DFT results

compound, symmetry, system, theory, remark, result
SiO2, C2, +1.2% shear strain between [100] and [010], BKS (force field), -, strain-induced change in total energy 0.116 meV per atom; tangential stress 0.166 GPa
KLaTe₂, No. 166, "under uniaxial strain of +3% in the [11̄00] direction, other dimensions fixed", MACE-MPA-0 (machine-learned potential), -, strain-induced change in total energy 6.129 meV per atom; tension-positive uniaxial stress 1.599 GPa
Y₂BiO₂, No. 139, (001)-plane biaxial strain: -0.75%, LDA, -, strain-induced change in total energy 1.398 meV per atom; average in-plane stress (σxx + σyy)/2 (tensile > 0) -1.605 GPa
PbSiCl₆, No. 149, under +1.5% shear between [112̄0] and [0001], PBE+D3(BJ), -, strain-induced change in total energy 0.006 meV per atom; tangential stress 0.004 GPa
anatase titanium dioxide, -, (110)-plane biaxial strain: -3%, GGA-PBEsol, -, strain-induced change in total energy 14.60 meV per atom; average in-plane stress (σxx + σyy)/2 (tensile > 0) -6.736 GPa
CuFe5Se6, P-3m1, -3% uniaxial strain along [11-20], SevenNet-l3i5 (machine-learned potential), -, strain-induced change in total energy 2.538 meV per atom; tension-positive uniaxial stress -1.635 GPa
TiTa₆, No. 148, (0001)-plane biaxial strain: +0.75%, GGA-PBEsol, doubtful, strain-induced change in total energy 1.268 meV per atom
ordered Ge₀.₅Si₂.₅N₄, No. 6, "+1.6% equibiaxial strain in (001), other strain components zero", PET-OMat-S (machine-learned potential), -, strain-induced change in total energy 8.807 meV per atom; average in-plane stress (σxx + σyy)/2 (tensile > 0) 7.813 GPa
t-tellurium, -, (0001)-plane biaxial strain: +2%, PBEsol+D3(BJ), -, strain-induced change in total energy 3.623 meV per atom; average in-plane stress (σxx + σyy)/2 (tensile > 0) 0.954 GPa
Nb2WCrN4, Amm2, +2% biaxial strain in the (001) plane, PET-OMat-S (machine-learned potential), -, strain-induced change in total energy 16.15 meV per atom; average in-plane stress (σxx + σyy)/2 (tensile > 0) 12.22 GPa
bismuth-I, -, (0001)-plane biaxial strain: +1.5%, PET-MAD-S 1.6 (machine-learned potential), -, strain-induced change in total energy 2.561 meV per atom; average in-plane stress (σxx + σyy)/2 (tensile > 0) 0.770 GPa
GeBi2Te4, R3m, -1.5% biaxial strain in the (0001) plane, rVV10, -, strain-induced change in total energy 3.064 meV per atom; average in-plane stress (σxx + σyy)/2 (tensile > 0) -0.973 GPa
Ga4P3As, Amm2, "+2.25% uniaxial strain along [100], other dimensions held", GFN1-xTB (tight binding), -, strain-induced change in total energy 4.067 meV per atom; tension-positive uniaxial stress 2.495 GPa
ordered Sr₀.₅Ca₀.₅CO₃, No. 26, (001)-plane biaxial strain: +0.75%, r²SCAN, -, strain-induced change in total energy 0.318 meV per atom; average in-plane stress (σxx + σyy)/2 (tensile > 0) 0.789 GPa
TiTaMo₂, No. 44, "+3% equibiaxial strain in (100), other strain components zero", EAM (force field), -, strain-induced change in total energy 36.27 meV per atom; average in-plane stress (σxx + σyy)/2 (tensile > 0) 10.94 GPa
BN, P-6m2, -1.5% biaxial strain in the (0001) plane, GFN1-xTB (tight binding), -, strain-induced change in total energy 14.62 meV per atom; average in-plane stress (σxx + σyy)/2 (tensile > 0) -17.48 GPa
C (carbon), -, "isolated sheet, biaxially strained in plane by +1.5%", PET-MAD-S 1.6 (machine-learned potential), -, strain-induced change in total energy 11.92 meV per atom; avg. in-plane σ2D (tension > 0) 4.793 N/m
rhombohedral silver bismuth selenide, No. 166, (101̄0)-plane biaxial strain: +1.6%, PET-OMat-S (machine-learned potential), -, strain-induced change in total energy 2.800 meV per atom; average in-plane stress (σxx + σyy)/2 (tensile > 0) 1.106 GPa
ordered Cd₀.₅Hg₀.₅S, No. 156, "ε_[0001] = +1%, uniaxial", GGA-PBEsol, -, strain-induced change in total energy 0.461 meV per atom; tension-positive uniaxial stress 0.665 GPa
ordered Sc₀.₂₅Ga₀.₂₅Al₀.₅N, No. 111, under +1.5% shear between [001] and [100], LDA, -, strain-induced change in total energy 0.892 meV per atom; tangential stress 1.680 GPa
ordered In₀.₅Ga₀.₅Se, No. 164, (0001)-plane biaxial strain: +1.2%, LDA, -, strain-induced change in total energy 2.042 meV per atom; average in-plane stress (σxx + σyy)/2 (tensile > 0) 1.157 GPa
inverse spinel cadmium indate, No. 74, (001)-plane biaxial strain: -0.75%, GGA-PBEsol, -, strain-induced change in total energy 0.740 meV per atom; average in-plane stress (σxx + σyy)/2 (tensile > 0) -1.020 GPa
ScInO₃, No. 155, (0001)-plane biaxial strain: -3%, RPBE, -, strain-induced change in total energy 22.71 meV per atom; average in-plane stress (σxx + σyy)/2 (tensile > 0) -9.480 GPa
ordered In₀.₅Ga₀.₅S, No. 187, "under uniaxial strain of +3% in the [0001] direction, other dimensions fixed", PBE+D3(BJ), -, strain-induced change in total energy 1.818 meV per atom; tension-positive uniaxial stress 0.875 GPa
BaZnF₄ (barium zinc fluoride), No. 36, "ε_[100] = +0.5%, uniaxial", r²SCAN, -, strain-induced change in total energy 0.091 meV per atom; tension-positive uniaxial stress 0.393 GPa
ZrS₂ (zirconium disulfide), -, "isolated sheet, biaxially strained in plane by +1.5%", LDA, -, strain-induced change in total energy 4.218 meV per atom; avg. in-plane σ2D (tension > 0) 1.369 N/m
TaNbMo2Co8, P3m1, "+2% uniaxial strain along [1-100], other dimensions held", r²SCAN, doubtful, strain-induced change in total energy 4.892 meV per atom; tension-positive uniaxial stress 5.992 GPa
IrCu₃Al₈, No. 21, (010)-plane biaxial strain: -1.5%, r²SCAN, doubtful, strain-induced change in total energy 5.014 meV per atom
InGaSb2, C222, +1.5% shear strain between [010] and [100], SevenNet-0 (machine-learned potential), -, strain-induced change in total energy -0.187 meV per atom; tangential stress 0.022 GPa
CoPd3Cu2Sn6, P-3m1, -1% uniaxial strain along [0001], r²SCAN, -, strain-induced change in total energy 0.444 meV per atom; tension-positive uniaxial stress -1.040 GPa
As₂O₅ (arsenic pentoxide), No. 43, (100)-plane biaxial strain: +1.2%, LDA, -, strain-induced change in total energy 0.754 meV per atom; average in-plane stress (σxx + σyy)/2 (tensile > 0) 0.705 GPa
InGaZnO₄ (IGZO), No. 160, "ε_[0001] = -0.5%, uniaxial", PET-OMat-S (machine-learned potential), -, strain-induced change in total energy 0.150 meV per atom; tension-positive uniaxial stress -0.802 GPa